| compound | system | theory | remark | electronic energy of the septet relative to the triplet [eV] |
|---|---|---|---|---|
| gaseous Fe(acac)3⁺ | triplet, cation of: tris(acetylacetonato)iron | PBE0-D3(BJ)//ωB97X-D3(BJ) | a ground state's spin is unsure | 0.02 |